Within transition-state theory on r2SCAN+rVV10, MoCl5 adsorbed on (-111) facet of monoclinic HfO2 bearing 2.3 terminal and 2.3 bridging hydroxyl (OH) groups per square nanometer (supercell area 1.31 nm², p_gas = 10 Pa) (remark: not checked against measurements; includes a rearrangement of the surface) is found to have a common logarithm of the fraction of sites occupied by the intact molecule at equilibrium at 250 °C, disregarding reactions of 0.0.

The reaction HfCl4 → HfCl3* + Cl* at a full inhibitor layer of aniline (bound by aniline → C6H6N* + ½ H2; 3.5 per nm²) on W(110)-(2×1)-O (0.5 ML, threefold hollow sites) (in-plane cell area 1.70 nm²) was studied in r2SCAN+rVV10, where its partial charge of the reacting W atom at the transition state from Bader analysis equals 0.38 e, its partial charge of the reacting O atom at the transition state from Bader analysis equals -1.29 e, its partial charge of the reacting Hf atom at the transition state from Bader analysis equals 2.44 e and its partial charge of the reacting Cl atom at the transition state from Bader analysis equals -0.62 e.

Within transition-state theory on r2SCAN+rVV10, the reaction Mo(CO)2(NO)* + H2 → Mo(CO)(NO)(H2)* + CO on TiN(111), with a full layer of O in the places of the next N, and H on one O in three, carrying the product of O-H* + Mo(MeCp)(CO)2(NO) → O-Mo(CO)2(NO)* + MeCpH (0.93 nm² cell, gas at 10 Pa) (remark: not checked against measurements; a higher saddle may lie on the way) is found to have an Arrhenius activation energy of the reaction from the adsorbed state at 250 °C of 1.53 eV, a log10(ν / s⁻¹) of the reaction out of the adsorbed state at 250 °C of 10.7, a log k (base 10, k in s⁻¹) for the surface reaction from the adsorbed state at 250 °C of -4.0, a log10(k_−1/s⁻¹) for the reverse step at 250 °C of 6.6 and a decadic logarithm of the reaction probability per incident molecule at 250 °C of -16.8.

Within rev-vdW-DF2//r2SCAN+rVV10, the reaction HfCl4 → HfCl3* + Cl* at a full inhibitor layer of 1,3-diisopropylimidazol-2-ylidene (bound by IiPr → IiPr*; 1.3 per nm²) on clean Cu(111) (in-plane cell area 1.48 nm²) (remark: not checked against measurements; the top may be a constrained point on the way into the layer) is found to have a transition-state energy referenced to the reactants at infinite separation of -0.11 eV and a transition-state destabilization by the inhibitor (positive if raised), inhibited minus uninhibited surface at their respective best sites of 0.52 eV.